Computed values

Formula, Space group, Case, Functional, Result
In₂Cu, "Fm3̄m, No. 225", -, DFT (PBEsol), frequency of the lowest Γ-point optical mode (negative values denote imaginary frequencies) 124.5 cm⁻¹
RuAl₂, "P3̄m1, No. 164", lattice parameters set to CoAl₂ values, SevenNet-0 (machine-learned potential), frequency of the lowest Γ-point optical mode (negative values denote imaginary frequencies) 164.9 cm⁻¹
ScInN2, R-3m, at 2 GPa, DFT (PBE), frequency of the lowest Γ-point optical mode (negative values denote imaginary frequencies) 128.5 cm⁻¹; mean clamped-ion dielectric constant 9.165; directionally averaged long-wavelength refractive index 3.027; birefringence (n_e − n_o) -0.070
Al3PAs2, Imm2, -, GFN1-xTB (tight binding), frequency of the lowest Γ-point optical mode (negative values denote imaginary frequencies) 67.67 cm⁻¹
ordered In₀.₂₅Ga₀.₇₅As, "Amm2, No. 38", +3% biaxial strain parallel to (001), DFT (PBEsol), frequency of the lowest Γ-point optical mode (negative values denote imaginary frequencies) 48.01 cm⁻¹
ordered InTe₀.₅Se₀.₅, "P4/mmm, No. 123", -, DFT (PBEsol), frequency of the lowest Γ-point optical mode (negative values denote imaginary frequencies) -31.55 cm⁻¹
Pb₃ZnSe₄, "R3̄m, No. 166", -, GFN1-xTB (tight binding), frequency of the lowest Γ-point optical mode (negative values denote imaginary frequencies) -32.81 cm⁻¹
Cu₂O, "Pn3̄m, No. 224", -, DFT (PBEsol), frequency of the lowest Γ-point optical mode (negative values denote imaginary frequencies) 64.55 cm⁻¹
löllingite-type RuAs₂, -, +3% biaxial strain parallel to (001), DFT (r2SCAN), frequency of the lowest Γ-point optical mode (negative values denote imaginary frequencies) 126.2 cm⁻¹
CdHgSeTe, "P3m1, No. 156", -, DFT (PBEsol), frequency of the lowest Γ-point optical mode (negative values denote imaginary frequencies) 24.01 cm⁻¹
GaAlP2, Pmc21, -, DFT (PBEsol), frequency of the lowest Γ-point optical mode (negative values denote imaginary frequencies) 73.61 cm⁻¹; mean clamped-ion dielectric constant 9.412; directionally averaged long-wavelength refractive index 3.068
VTe₂, -, two-dimensional structure, MACE-MPA-0 (machine-learned potential), frequency of the lowest Γ-point optical mode (negative values denote imaginary frequencies) 79.87 cm⁻¹
SnSi4C5, P3m1, -, PET-OMAD-S (machine-learned potential), frequency of the lowest Γ-point optical mode (negative values denote imaginary frequencies) 97.94 cm⁻¹
InAlO3, C2/m, -, MACE-MPA-0 (machine-learned potential), frequency of the lowest Γ-point optical mode (negative values denote imaginary frequencies) -30.35 cm⁻¹
HfPtS4, P2/m, -, PBE+D3(BJ), frequency of the lowest Γ-point optical mode (negative values denote imaginary frequencies) -83.94 cm⁻¹
Ti₄GeCSn₂, "Pm, No. 6", -, PET-OMat-S (machine-learned potential), frequency of the lowest Γ-point optical mode (negative values denote imaginary frequencies) 26.14 cm⁻¹
TaZrN₂, "P6̄m2, No. 187", -, PET-MAD-S 1.6 (machine-learned potential), frequency of the lowest Γ-point optical mode (negative values denote imaginary frequencies) 152.9 cm⁻¹
NaNbO3, R3m, -, DFT (PBE), frequency of the lowest Γ-point optical mode (negative values denote imaginary frequencies) 90.30 cm⁻¹; mean clamped-ion dielectric constant 5.127; directionally averaged long-wavelength refractive index 2.264; birefringence (n_e − n_o) -0.107
InScAl2O6, P21/c, -, DFT (PBE), frequency of the lowest Γ-point optical mode (negative values denote imaginary frequencies) -79.17 cm⁻¹
ZrTa₂C₃, "P3̄m1, No. 164", +1.6% uniaxial deformation along [0001], DFT (r2SCAN), frequency of the lowest Γ-point optical mode (negative values denote imaginary frequencies) 91.21 cm⁻¹
Co2PtNi2, R3m, -, PET-OMat-S (machine-learned potential), frequency of the lowest Γ-point optical mode (negative values denote imaginary frequencies) 66.62 cm⁻¹
MgSiO₃, "C2/m, No. 12", +3% biaxial strain parallel to (100), MACE-MPA-0 (machine-learned potential), frequency of the lowest Γ-point optical mode (negative values denote imaginary frequencies) 154.9 cm⁻¹
Hf₂SnO₆, "P3̄m1, No. 164", P = 5 GPa, DFT (PBEsol), frequency of the lowest Γ-point optical mode (negative values denote imaginary frequencies) 91.97 cm⁻¹
TiLi₂Al, "Fm3̄m, No. 225", -, SevenNet-l3i5 (machine-learned potential), frequency of the lowest Γ-point optical mode (negative values denote imaginary frequencies) 173.6 cm⁻¹